Simulation summary

rVV10 run on TaSnPt2Se8 in Pm, 2D sheet, 1 layer finished: near-Fermi-level density of states (DOS, window half-width ≈ 0.2 eV) = 0.285 states/eV per atom
DFT-LDA run on NbMo in P4/nmm finished: near-Fermi-level density of states (DOS, window half-width ≈ 0.2 eV) = 0.639 states/eV per atom
r²SCAN run on Rh3CuZn2, thin (010)-oriented layer, about 13 Å thick ({110} on the underlying cubic axes), with Ni for the outermost Cu finished: near-Fermi-level density of states (DOS, window half-width ≈ 0.2 eV) = 0.837 states/eV per atom, near-EF spin polarization = -29.04 %, highest spin magnetic moment among all atomic sites = 1.125 Bohr magnetons
WC run on Pt5Cu in Cmmm finished: near-Fermi-level density of states (DOS, window half-width ≈ 0.2 eV) = 1.050 states/eV per atom
SOGGA run on RhPt4(10-11) surface in R-3m, 9.5 Å film finished: near-Fermi-level density of states (DOS, window half-width ≈ 0.2 eV) = 1.872 states/eV per atom
DFT-LDA run on Pt2Cu, thin (0001)-oriented layer, about 13 Å thick (remark: doubtful) finished: near-Fermi-level density of states (DOS, window half-width ≈ 0.2 eV) = 1.048 states/eV per atom
MS-PBEl run on Fe3Ir(100) surface in Pmmn, 4.0 Å film finished: near-Fermi-level density of states (DOS, window half-width ≈ 0.2 eV) = 1.244 states/eV per atom, near-EF spin polarization = -32.53 %, highest spin magnetic moment among all atomic sites = 2.944 Bohr magnetons
r²SCAN run on Nb2IrPdSi2 in Pmc21, (010) surface, 22.0 Å film finished: near-Fermi-level density of states (DOS, window half-width ≈ 0.2 eV) = 0.617 states/eV per atom
HSE run on ZrW4Mo5(110) surface in P4/mmm, 4.5 Å film finished: near-Fermi-level density of states (DOS, window half-width ≈ 0.2 eV) = 0.789 states/eV per atom
r²SCAN run on Co5Pt4(100) surface in I4/mmm, 7.8 Å film finished: near-Fermi-level density of states (DOS, window half-width ≈ 0.2 eV) = 0.776 states/eV per atom, near-EF spin polarization = -67.21 %, highest spin magnetic moment among all atomic sites = 2.222 Bohr magnetons
r²SCAN run on ZrTiN2 in P-3m1, (10-10) surface, 6.3 Å film (remark: doubtful) finished: near-Fermi-level density of states (DOS, window half-width ≈ 0.2 eV) = 0.461 states/eV per atom
r2SCAN+D3(BJ) run on ZrSnS2Te2 in Pm, 2D sheet, 2 layers finished: near-Fermi-level density of states (DOS, window half-width ≈ 0.2 eV) = 0.253 states/eV per atom